Calculated properties

cubic RbKNaSb (110) surface (space group F-43m), 8.6 Å thick; HISS; IP: 2.40 eV
rhombohedral KRhSe2 (11-20) surface (space group R-3m), 9.6 Å thick; rev-vdW-DF2; IP: 3.83 eV